Computed values

r²SCAN+rVV10 run on initially bare Mo(100), after adsorbing 2.5 N per nm², 0.79 nm² cell (remark: r2SCAN+rVV10's magnetism here may be an artefact) finished: avg. Bader partial charge, added N on 5 Mo = -1.46 e, d_N-Mo (avg.), added N bound to 5 Mo = 2.176 angstrom
DFT-PBEsol run on wurtzite-type Al₀.₇₅Sc₀.₂₅N with indium substituted on 2.08% of the cation sites, stress-free, one quasi-random Al35Sc12InN48 cell, uniform polarization reversal through the layered hexagonal structure (remark: the same calculation in r2SCAN+rVV10 missed its lab check; real films switch at far lower fields) finished: intrinsic coercive field from the maximum slope of the switching path, forward = 14.4 MV/cm, intrinsic coercive field from the maximum slope of the switching path, backward = 13.7 MV/cm
HSE06-D3(BJ)//r²SCAN+rVV10 with a CCSD(T) cluster correction run on Si(100)-(2×1), with one H on each dimer atom, reaction Si-H* + SnCl4 → Si-Cl* + SnHCl3, 1.18 nm² cell (remark: r2SCAN+rVV10 missed its lab check on barriers) finished: saddle-point energy relative to the isolated reactants = 0.75 eV
rev-vdW-DF2//r²SCAN+rVV10 run on SrF₂(111) surface, reaction Sr* + 2 F* + 2 Al(CH3)3(g) → Sr vacancy + Sr(CH3)2(g) + 2 AlF(CH3)2(g) at a top Sr atom (originally bonded to 7 F), 1.29 nm² cell (remark: r2SCAN+rVV10 missed its lab check on which materials etch) finished: energy change of the overall reaction per etched atom = 7.49 eV
DFT-HSE06 run on interstitial-type H defect near the boundary of non-crystalline SiO₂ on non-crystalline InGaZnO₄, 1.0 Å into the amorphous InGaZnO4 from interface 1, bonded to 1 O at charge +1, bonded to 2 Ga at charge -1 (remark: one site in one model; one charge is only metastable; this method missed its lab check) finished: ε(+1/0) − E_VBM, a-InGaZnO₄ = 5.87 eV, depth of the (+1/0) defect level below the conduction band edge of amorphous InGaZnO₄ = -3.25 eV, ε(+1/0) − E_VBM, a-SiO₂ = 6.25 eV, depth of the (+1/0) defect level below the conduction band edge of amorphous SiO₂ = 1.23 eV, ε(+1/-1) − E_VBM, a-InGaZnO₄ = 3.77 eV, depth of the (+1/-1) defect level below the conduction band edge of amorphous InGaZnO₄ = -1.15 eV
HSE06 ΔSCF on r²SCAN geometries run on amorphous indium gallium zinc oxide with an atomic ratio of In:Ga:Zn = 2:1:1, Zn atom (neighbours O at 1.94, 2.00 and 2.09 Å; H at 1.54 Å; nearest metal Ga at 3.03 Å; 1.54 Å from the defect) at interstitial H (charge -1; as H on metal; nearest metals Zn at 1.5 Å, Ga at 2.1 Å, In at 2.6 Å, In at 3.2 Å and Ga at 3.5 Å) (remark: not checked against measurements; a learned potential made the glass; usually not the lowest form at this charge; without the cell's charged background, about 0.2 eV higher per unit of positive charge) finished: Zn 2p BE shift vs. mean Zn BE of the defect-free film = 0.01 eV
HISS run on O vacancy with added F near the interface of amorphous HfO2 on monolayer WSe2, 2.0 Å into the amorphous HfO2 from interface 1 (remark: one site in one model; the defect moves or rebonds away from this site; includes a wider rearrangement of the stack; a lower structure may be missing; not checked against measurements) finished: binding energy (positive if bound) relative to a free F atom (Fermi level at the VBM of monolayer WSe2) = 5.42 eV, binding energy (positive if bound) relative to a free F atom (Fermi level at mid-gap of monolayer WSe2) = 6.32 eV, binding energy (positive if bound) relative to a free F atom (Fermi level at the CBM of monolayer WSe2) = 7.23 eV
DFT-r2SCAN run on a Si dangling bond (backed by one Ge, one O and one Si) near the interface of HfO2/SiO2 on Si0.75Ge0.25(001) strained to Si, 0.6 Å into the Si0.75Ge0.25 from interface 1, the upper (001) face of Si0.75Ge0.25 against SiO2, total charge 0, reaction: Si• + HCl → Si-Cl + H (remark: one path at one site in one model; the molecule starts bonded to another atom; the released atom ends up bonded, not free; an end point may not be fully relaxed; the products have a lower arrangement; only H's modes are counted, with one too many at the saddle; not checked against measurements) finished: zero-point energy correction to the forward activation energy, with hydrogen = -0.043 eV, ΔZPE of the forward barrier for D = -0.031 eV, ZPE correction to the reverse activation energy (H) = -0.006 eV, ΔZPE of the reverse barrier with deuterium = -0.004 eV, change in reaction energy due to zero-point energy, for hydrogen = -0.037 eV, reaction ZPE change, products minus reactants, with D = -0.026 eV
r²SCAN+rVV10 run on (-111)-oriented monoclinic ZrO₂ after surface hydroxylation (4.5 × 10¹⁴ OH/cm² in bridging sites), surface Zr atom (bonded to 6 O, and to N of the adsorbate; 1.5 Å below the adsorbate-free surface's top heavy atom; one of 2 alike) beside the adsorbed product of the step O-Zr(NMe2)3* + O3 → O-Zr(NMe2)2(NMeCH2-OOOH)* (earlier: Zr(NMe2)4 binds at O-H and loses NMe2 as HNMe2), coverage 0.75 per nm² (remark: the product may have lower forms) finished: d_min(Zr–O) = 2.07 angstrom, largest bonded Zr–O distance = 2.30 angstrom, zirconium–nitrogen bond distance to the adsorbate = 2.46 angstrom
ωB97M-V//ωB97X-D3(BJ) run on gas-phase fragmentation of the loose ion–neutral complex CHF₂CHF₂⁻ to F⁻ + CHF₂CHF, parent molecule: 1,1,2,2-tetrafluoroethane (remark: not checked against measurements; the ion is at best metastable) finished: dissociation energy at 0 K = 1.24 eV
DFT-PBEsol run on supported Ru cluster (3 atoms) on clean TiO₂(110) in the rutile structure, lowest form found, unreacted with the surface (remark: the same calculation in r2SCAN+rVV10 missed its lab check; depends on the slab's thickness) finished: cluster binding energy per atom vs. separated adatoms on the surface (positive = bound) = 1.33 eV, energy to remove one atom from the cluster as an isolated adatom = 1.52 eV, excess energy per atom relative to the bulk metal = 3.13 eV, binding energy per atom relative to free atoms (positive = bound) = 4.64 eV
DD-PBE0 run on an O vacancy holding one H in amorphous InGaZnO4 (cooled at 270 K/ps), mean over sites (remark: a learned potential made the glass; not checked against measurements; leaves out levels buried in the valence band, so may be too shallow; some of its traps are shallow in r2SCAN, and may ionise in a larger cell) finished: filled Kohn-Sham defect level relative to the conduction band minimum, charge -1 = -1.73 eV
r²SCAN+rVV10 run on H-passivated Si(001)-(2×1) with one Ge atom immediately below the reaction site, reaction BH3(g) + H* → BH2* + H2(g) (exchange with a surface group; the two bonds swap partners) at a surface Si atom, 2.36 nm² cell (remark: not checked against measurements; other bonds change too) finished: reaction energy ΔE, separated reactants → separated products = -0.16 eV
rev-vdW-DF2 run on one B atom filling a monovacancy 1.5 Å beneath the W(100) surface, B relaxes off the site finished: height of B relative to the top atomic plane of the clean surface = -2.34 angstrom, off-centre displacement of the boron atom = 0.86 angstrom, closest boron–tungsten contact distance = 2.29 angstrom, Bader effective charge of B = -0.83 e, maximum displacement of the host atoms = 1.06 angstrom
PW6B95-D3(BJ)//ωB97X-D3(BJ) run on pre-reaction complex of the gas-phase insertion Nb(CH₃)₃Cl₂ + SiH₂ → Nb(SiH₂Cl)(CH₃)₃Cl, singlet (remark: not checked against measurements) finished: enthalpy relative to the separated reactants at 298 K = -106.8 kJ/mol
RPBE run on an O vacancy near the interface of amorphous HfO2 on amorphous SiO2, 2.0 Å into the amorphous HfO2 from interface 1, total charge 0, reaction: among the atoms of the O vacancy + H2, a step that breaks Hf-H, Hf-O, Hf-H, Hf-O, Hf-O and Hf-H and forms Hf-O, Hf-H, Hf-O, Hf-O, Hf-O, Hf-O, Hf-H, Hf-H and O-Si (remark: one path at one site in one model; a more direct path may be much lower; may include a change elsewhere in the stack; a doubtful saddle; no saddle lies above both ends; not checked against measurements) finished: apparent reaction barrier measured from the isolated neutral site and gaseous H₂ = 0.62 eV
r²SCAN+rVV10 run on P42/nmc-phase HfO₂ with 6.25% Y cation substitution, charge-compensated by vacancies on 1.56% of O sites, plus uncompensated vacancies on another 3.12% of O sites, stress-free, one quasi-random Hf30Y2O61 cell finished: mean net Bader charge of Y = 2.26 e, mean net Bader charge of Hf = 2.65 e, mean net Bader charge of O = -1.38 e
DFT-r2SCAN run on TiAl (P4/mmm), L10 structure, in tension along [001], other stresses relaxed (remark: past the first instability in r2SCAN) finished: [100] lateral strain at a longitudinal tensile strain of 20% = -4.4 %, [100] lateral strain at a longitudinal tensile strain of 22.5% = -4.6 %, [100] lateral strain at a longitudinal tensile strain of 25% = -4.8 %, [100] lateral strain at a longitudinal tensile strain of 27.5% = -5.0 %, [100] lateral strain at a longitudinal tensile strain of 30% = -5.2 %, [100] lateral strain at a longitudinal tensile strain of 32.5% = -5.3 %
DFT-r2SCAN run on Ru (P63/mmc), O migration by the interstitial mechanism, at the highest saddle for diffusion along [001], O next to 3 Ru finished: d_min(O-Ru) = 1.84 angstrom, separation of the oxygen atom from the closest ideal O-neighboring ruthenium lattice site = 1.56 angstrom, O jump distance = 1.65 angstrom
r²SCAN+rVV10//rev-vdW-DF2 run on splitting of chemisorbed CH₂N into adsorbed HCN and a hydrogen adatom on Si-terminated NiSi₂(111) (remark: not checked against measurements) finished: ΔE of reaction with adsorbates at infinite separation = 0.54 eV
r²SCAN-D4//PBE0-D3(BJ) run on gas-phase reaction BeH2 → BeH + H (remark: not checked against measurements) finished: bond dissociation enthalpy, ΔH_298 = 372.7 kJ/mol
r²SCAN+rVV10 run on free-standing wurtzite (P6_3mc) GaN(10-10) slab with 6 cation layers, 2×1 cell, with 1 NH3 taken up on each face per 33 Å² cell (remark: not checked against measurements) finished: mean cation q_Bader (cation layer 1 from the surface, two-face average) = 1.61 e, mean cation q_Bader (cation layer 2 from the surface, two-face average) = 1.62 e, mean cation q_Bader (cation layer 3 from the surface, two-face average) = 1.62 e
RPBE on rescaled r²SCAN geometries run on TaN (P-6m2, #187), oxygen interstitial migration (remark: not checked against measurements; a lower path may have been missed) finished: migration energy for three-dimensional diffusion excluding zero-point energy = 4.53 eV, 3D diffusion barrier with r2SCAN zero-point correction = 4.47 eV
ωB97M-V/SMD//B3LYP-D4 run on aqueous oxidation of the Si-Si bond of SiF-Si across the dimer of a nine-atom cage cut from Si(100) and capped with H (a cluster model of silicon) by H2O2, 3 further explicit waters, etchant at 1 mol/L, multistep oxidation (remark: this method missed its lab check) finished: Gibbs free energy of the reactant complex relative to the separated reactants at 25 °C = 29.8 kJ/mol, ΔG(INT) vs. separated reactants (adduct, 25 °C) = 71.0 kJ/mol, ΔG‡ of TS2 measured from the separated reactants at 25 °C (Si–O formation with Si–Si and O–O scission and 2 H transfers) = 85.9 kJ/mol, free energy of the product complex with respect to the isolated reactants at 25 °C = -481.7 kJ/mol